| compound | space group | functional | result |
|---|---|---|---|
| TlV6S8 | P-3 | r2SCAN meta-GGA | ρ 4.82 g/cc; energy above the lowest-energy combination of other phases 3 meV per atom; cohesive energy Ec 4.79 eV per atom |
| SnCs₂Cl₄ | I4/mmm, No. 139 | r2SCAN+rVV10 | net magnetization 0.00 μB per atom |